HSE06 predicts that substitutional indium complexed with substitutional tin in Si-I (charge 0, spin 1/2, about C3v symmetry, nucleus: Si with 4 Si at 2.35 to 2.36 Å, 3.76 Å from the atom with the most spin, mean of 3 alike) (remark: the isotropic part lacks core polarization) has an A$_{iso}$(²⁹Si) of -10.8 MHz and a ²⁹Si anisotropic hyperfine parameter b (with A∥ = a + 2b) of -4.32 MHz.